DFT results

gas-phase dissociative electron attachment e⁻ + RuCpCl → RuCp⁻ + Cl by CCSD(T)//ωB97X-D3(BJ) (remark: not checked against measurements; some of this molecule's thresholds have a large triples correction; a ground state's spin is unsure) => 0 K thermochemical threshold energy 4.52 eV
gas-phase dissociative electron attachment e⁻ + SbHMe → SbMe + H⁻ by r²SCAN-D4//ωB97X-D3(BJ) (remark: not checked against measurements) => 0 K thermochemical threshold energy 1.91 eV
gas-phase ion-pair formation e⁻ + ZnMe2(NHMe2) → ZnMe(NHMe2)⁺ + CH3⁻ + e⁻ by ωB97M-V//ωB97X-D3(BJ) (remark: not checked against measurements) => 0 K thermochemical threshold energy 7.89 eV
gas-phase dissociative ionization e⁻ + ZrEtCl2 → ZrEtCl + Cl⁺ + 2 e⁻ by B2GP-PLYP-D3(BJ)//ωB97X-D3(BJ) (remark: not checked against measurements; a ground state's spin is unsure) => 0 K thermochemical threshold energy 18.30 eV
the gas-phase dissociative electron attachment e⁻ + c-C4H2F4 → C4H2F3⁻ (SMILES F[C]1C=CC1(F)F) + F, parent molecule: 3,3,4,4-tetrafluorocyclobutene by r²SCAN-D4//ωB97X-D3(BJ) (remark: not checked against measurements) => 0 K thermochemical threshold energy 3.67 eV
the gas-phase ion-pair formation e⁻ + AlMe2(iPr) → AlMe(iPr)⁺ + CH3⁻ + e⁻ by r²SCAN-D4//ωB97X-D3(BJ) (remark: not checked against measurements) => 0 K thermochemical threshold energy 9.52 eV
the gas-phase dissociative ionization e⁻ + ZnFCl → ZnF⁺ + Cl + 2 e⁻ by CCSD(T)//ωB97X-D3(BJ) (remark: not checked against measurements) => 0 K thermochemical threshold energy 13.78 eV
gas-phase electron-impact dissociative ionization LuO + e⁻ → Lu⁺ + O + 2e⁻ by PBE0-D3(BJ)//ωB97X-D3(BJ) (remark: not checked against measurements) => 0 K thermochemical threshold energy 12.26 eV